Calculated properties

Rb2SnMg2Te4 in C2/m was studied in DFT-PBEsol, where its bulk modulus B0 equals 21 GPa.
Within MACE-MPA-0 (machine-learned potential), SnPAsO6 in P312 is found to have a bulk modulus B0 of 123 GPa.
Hf2Sn in I4/mmm was studied in DFT-r2SCAN, where its bulk modulus B0 equals 121 GPa.
Within DFT-PBEsol, Cs2GeCl2Br2 in I4/mmm is found to have a bulk modulus B0 of 19 GPa.
Within PET-OMat-S (machine-learned potential), ZrV4W in F-43m is found to have a bulk modulus B0 of 163 GPa.
Within PET-MAD-S 1.6 (machine-learned potential), Na2NiZnO4 in P2/m is found to have a bulk modulus B0 of 125 GPa.
Within vdW-DF-cx, Li2MgGa in Fm-3m is found to have a bulk modulus B0 of 30 GPa.
Within DFT-PBEsol, ZrPbO4 in I41md is found to have a bulk modulus B0 of 171 GPa.
Within DFT-PBEsol, TiNbSiC in P-6m2 is found to have a bulk modulus B0 of 199 GPa.
Within DFT-PBEsol, Ga4AlP3As2 in R3m is found to have a bulk modulus B0 of 79 GPa.
Ba2SrB2O6 in C2/m was studied in SevenNet-0 (machine-learned potential), where its bulk modulus B0 equals 67 GPa.
Y2CoPtC in P4/mmm was studied in DFT-PBEsol, where its bulk modulus B0 equals 137 GPa.